[r2SCAN+rVV10] amorphous SiBCN containing 8 atomic percent hydrogen (modeled as Si28B24N54C8H10), reaction B-C + H2O → B-OH + H-C of one molecule with one B-C bond, at one 1.59 Å bond picked for a low transition state, with the attacked B bonded to 2 N and 1 C, and the leaving C to 3 B and 1 Si at angles of 99°, 116° and 126° to the bond, with the molecule beside it, before it reacts (remark: the glass is a bond-switching model): net Bader charge of the boron atom under attack = 2.20 e, net Bader charge on the departing C = -2.60 e, net atomic charge of the molecule's O from Bader analysis = -1.36 e, AIM charge on the hydrogen atom being transferred = 0.64 e
[r2SCAN+rVV10] borophosphosilicate glass with three B and two P to 14 Si (modelled as Si28B6P4O75), reaction B-O + H2O → B-OH + H-O of one molecule with one B-O bond, at one 1.37 Å bond picked for a low transition state, with the attacked B bonded to 3 O, and the leaving O to 1 B and 1 Si at an angle of 123° to the bond, before the molecule comes (remark: the glass is a bond-switching model): net Bader charge of the boron atom under attack = 2.44 e, net Bader charge on the departing O = -1.62 e